Simulation summary

When V5Cr intermetallic (#65) is calculated with DFT (LDA), the average DOS within approximately ±0.4 eV of the Fermi level is 1.387 states/eV per atom. When a slab model of the (100) surface of MgHfZn intermetallic (about 8 Å thick) is calculated with DFT-PBEsol, the a-axis lattice constant is 3.229 angstrom, the cell length b is 10.82 angstrom, the avg. NN distance rNN is 2.804 angstrom and the distance between the outermost atomic planes is 6.810 angstrom. When BaY3Ru (Pmma) is calculated with DFT-PBEsol, the elastic Debye temperature θD is 211.7 K. We ran DFT (LDA) on Mn2Ga2Sn intermetallic (#164) and found that its magnetization M is 0.8 μ_B/atom. We ran hybrid DFT (HSE06) on Ga-site Si (site 1 of 2) in silver gold gallium selenide (AgAuGa2Se4) (#82) (1 in 10) and found that its computed width of the largest electronic gap close to EF is 0.928 eV and its computed energy gap between occupied and unoccupied states is 0.000 eV. We ran r2SCAN-L on a neutral Cd-site vacancy in Cd1 Se2 Te1 Zn2 (#156) (24-atom cell, from the pure elements) (remark: doubtful: it includes the strain energy of another functional's geometry) and found that its defect formation energy is 2.8 eV. When a neutral Ir-on-Sc antisite defect in scandium iridium bismuth oxide (Sc2IrBiO8) (#65) (24-atom cell) is calculated with TM (remark: not the ground state), the total spin magnetic moment of the cell is 1.992 Bohr magnetons and the highest spin moment of any atom is 0.927 Bohr magnetons. When Pt-site Zn (next to 4 Co and 8 Pt) in CoPt3 intermetallic (#47) (4.17% Zn) is calculated with DFT (r2SCAN), the a-axis lattice constant is 2.720 angstrom, the cell length b is 3.856 angstrom, the cell parameter along the c axis is 5.492 angstrom, the mean dopant–neighbour distance over the 12 closest atoms is 2.722 angstrom and the atomic volume change ΔΩ/Ω0 is -0.281 %. When MnAu2Ag intermetallic (#119) is calculated with HSEsol, the computed energy gap is 0.0 eV. When Se-site P (site 2 of 5) in Ga1 In7 Se5 Te3 (#156) (1 in 15) is calculated with PBEsol+D3 (remark: doubtful), the total spin magnetic moment of the cell is 0.470 Bohr magnetons and the highest spin moment of any atom is 0.049 Bohr magnetons. We ran DFT-PBEsol on the (010) surface plane of V5MnRu6 intermetallic (#65) (18.9 Å film) (remark: not the ground state) and found that its workfunction is 4.9 eV. We ran DFT (r2SCAN) on the (010) surface plane of scandium zinc silicide (Sc6Zn5Si) (#65) (21.0 Å film) and found that its workfunction is 4.0 eV. When the (100) surface plane of cerium silver arsenide (CeAgAs2) (#129) (6.1 Å film) is calculated with DFT (r2SCAN), the average DOS within approximately ±0.2 eV of the Fermi level is 1.610 states/eV per atom, the DOS spin polarization near EF is 74.55 % and the highest spin moment of any atom is 0.622 Bohr magnetons. When the (110) surface plane of Mn2FeSn intermetallic (#216) (4.2 Å film) is calculated with DFT (r2SCAN), the average DOS within approximately ±0.2 eV of the Fermi level is 0.586 states/eV per atom, the DOS spin polarization near EF is -50.59 % and the highest spin moment of any atom is 4.212 Bohr magnetons. When barium scandium arsenide (BaSc2As2) (#139) is calculated with SCAN+rVV10 (remark: doubtful: it includes the strain energy of another functional's geometry), the E_f is -1.2 eV/atom. When O10 Sn2 Ti1 Zn2 Zr1 (#8) is calculated with rigid-ion Morse (force field), the B0 is 153 GPa. We ran DSH on rubidium gallium chromium oxide (RbGaCr2O8) (#12) and found that its computed width of the largest electronic gap close to EF is 5.959 eV and its computed energy gap between occupied and unoccupied states is 5.959 eV. In experiments on TeO2 (amorphous), the optical gap is 3.79 eV (UV optical absorption). We ran HISS on TeO2 (Ima2) and found that its computed width of the largest electronic gap close to EF is 4.281 eV and its computed energy gap between occupied and unoccupied states is 4.281 eV. When the (11-20) surface plane of PtPd2Ni4 intermetallic (#160) (6.6 Å film) is calculated with EAM (force field), the surface energy σ is 2.0 J m-2. When iron nickel boride (FeNiB) (#62) is calculated with PET-OMat-S (machine-learned potential), the E_f is -0.2 eV/atom. When the (10-10) surface of MgYNi2Si2 (P-3m1) (7.0 Å film) is calculated with r2SCAN+rVV10, the average DOS within approximately ±0.2 eV of the Fermi level is 0.532 states/eV per atom. When a slab model of the (10-10) surface of TaAu5 intermetallic (about 13 Å thick ({11-20} on the underlying hexagonal axes), with Cu for the outermost Au) is calculated with DFT (r2SCAN), the average DOS within approximately ±0.2 eV of the Fermi level is 0.605 states/eV per atom. We ran hybrid DFT (HSE06) on Ag1 S1 Sr1 Te2 Y1(010) (#63) (7.1 Å film) and found that its computed smallest valence-to-conduction band gap at the same k-point is 1.783 eV. When the (100) surface plane of V8Ir intermetallic (#139) (8.9 Å film) is calculated with hybrid DFT (HSE06), the workfunction is 3.8 eV. We ran DFT (r2SCAN) on B1 C1 Ru1 (#38) and found that its average DOS within approximately ±0.4 eV of the Fermi level is 0.595 states/eV per atom, its isotropic shear modulus μ (Hill approximation) is 167.0 GPa, its Hill-averaged Young's modulus is 422.5 GPa, its Poisson's ratio from the Hill-averaged bulk and shear moduli is 0.265, its longitudinal wave speed cL in a polycrystal is 8.295 km/s and its polycrystalline transverse sound velocity is 4.690 km/s. When Sr4CrFeO6 (C2/m) is calculated with MACE-MPA-0 (machine-learned potential) (remark: not the ground state), the average volume per atom is 16 A^3/atom. When the (001) surface plane of LaZnGa3 intermetallic (#11) (17.1 Å film) is calculated with HISS (remark: doubtful: it includes the strain energy of another functional's geometry), the surface energy σ is 1.0 J m-2. When Zr4Sn2CN (P-3m1) is calculated with TASK, the average DOS within approximately ±0.2 eV of the Fermi level is 0.364 states/eV per atom. We ran SevenNet-0 (machine-learned potential) on a neutral Y-site vacancy in strontium yttrium silver selenide (SrYAgSe3) (#11) (24-atom cell, from the pure elements) and found that its defect formation energy is 6.3 eV. We ran DFT (r2SCAN) on the (100) surface plane of Pd2Cu2InSn intermetallic (#107) (7.5 Å film) and found that its surface energy σ is 1.1 J m-2. When the (100) surface of LaScPt2Zn (I-4m2) (4.1 Å film) is calculated with MS-B86bl, the workfunction is 3.1 eV. When a neutral Ir-on-Mn antisite defect in HfMnIr2 intermetallic (#47) (32-atom cell) is calculated with DFT (r2SCAN), the avg. 1NN radial relaxation around the defect (+ outward, − inward) is -0.010 angstrom and the largest displacement magnitude among host-lattice atoms is 0.122 angstrom.